Calculated properties

r2SCAN meta-GGA gives In3GaSe4 (Cmmm, no. 65) (uniaxial strain ∥ [001]: +3%, transverse dimensions constant) (remark: doubtful) an E_strained − E_unstrained of 5.208 meV per atom.